First-principles data

revTPSS predicts that ordered Si0.5Ge2.5N4 in No. 82 (remark: doubtful: it includes the strain energy of another functional's geometry) has an energy of mixing from Si3N4 and Ge3N4 in the I-43d structure of 3.129 meV/atom.